Simulation summary

| Formula | Space group | Method | Remark | Mixing energy relative to Pb2MgGeS4 and Pb2MgGeSe4 in the Pmm2 structure [meV atom⁻¹] |
|---|---|---|---|---|
| Ge2 Mg2 Pb4 S7 Se1 | Fmm2, orthorhombic | DFT-HSE06 | doubtful: the cell and its end members may not have kept one structure | 3.327 |
| Ge1 Mg1 Pb2 S2 Se2 | C2, monoclinic | MN15 | doubtful: it includes the strain energy of another functional's geometry | 2.185 |
| Ge1 Mg1 Pb2 S1 Se3 | Pmm2, orthorhombic | DFT-r2SCAN | - | 7.142 |